| Crystal | Symmetry | System | Method | Remark | Result |
|---|---|---|---|---|---|
| diamond cubic silicon | - | interstitial chromium, charge +1, spin 5/2, about Td symmetry, nucleus: Si with 4 Si at 2.35 to 2.36 Å, 5.95 Å from the atom with the most spin, mean of 12 alike | HSE | - | N↑ − N↓ in the atom's Voronoi cell 0.005 electrons; integrated s spin density inside the atomic PAW sphere 0.001 electrons; l = 1 component of the spin population in the atom's PAW sphere 0.002 electrons |
| beta-silicon carbide | - | silicon monovacancy adjacent to oxygen on the carbon site, 3C polytype, charge -1, spin 1/2, about Cs symmetry, nucleus: C with 4 Si at 1.88 to 1.91 Å, 2.94 Å from the atom with the most spin, mean of 2 alike | r²SCAN on HSE06 geometries | - | N↑ − N↓ in the atom's Voronoi cell 0.036 electrons |
| β-silicon nitride | No. 176 | interstitial oxygen adjacent to carbon on the silicon site, charge -1, spin 1/2, about C1 symmetry, nucleus: Si with 4 N at 1.71 to 1.75 Å, 1.71 Å from the atom with the most spin | DD-PBE0 on HSE06 geometries | this charge is never the stable one | N↑ − N↓ in the atom's Voronoi cell 0.008 electrons |
| quartz (silica) | No. 154 | interstitial hydrogen adjacent to magnesium on the silicon site, charge 0, spin 1/2, about C1 symmetry, nucleus: Si with 4 O at 1.61 Å, 1.61 Å from the atom with the most spin | PBEsol on HSE06 geometries | - | N↑ − N↓ in the atom's Voronoi cell 0.001 electrons |
| monoclinic hafnium oxide | No. 14 | manganese on the hafnium site, charge +2, spin 5/2, about C1 symmetry, nucleus: Hf with 7 O at 2.02 to 2.29 Å, 3.89 Å from the atom with the most spin | PBEsol on HSE06 geometries | - | N↑ − N↓ in the atom's Voronoi cell -0.015 electrons |
| wurtzite AlN | P63mc | P on N's site, charge +1, spin 1/2, about C3v symmetry, nucleus: P with 4 Al at 2.22 to 2.42 Å, part of the defect and with the most spin | DD-PBE0 on HSE06 geometries | - | N↑ − N↓ in the atom's Voronoi cell 0.514 electrons |
| alpha-Al2O3 | R-3c | Si on Al's site next to interstitial H, charge -1, spin 1/2, about C3 symmetry, nucleus: Al with 6 O at 1.84 to 1.98 Å, 3.2 Å from the atom with the most spin, mean of 3 alike | PBEsol on HSE06 geometries | - | N↑ − N↓ in the atom's Voronoi cell 0.004 electrons |